Simulation summary

Formula; Symmetry; System; Functional; Result; experiment
BePo; R3m, no. 160; no spin; r2SCAN; "density 7.14 g/cc; atomisation energy per atom 3.08 eV atom⁻¹"; BePo (sphalerite, F-43m): density 7.3 g/cm³
BaZnOS; Cmcm, no. 63; -; r2SCAN; "density 5.33 g/cc; E_hull (compound itself excluded from the hull) -24 meV/atom; atomisation energy per atom 4.36 eV atom⁻¹"; -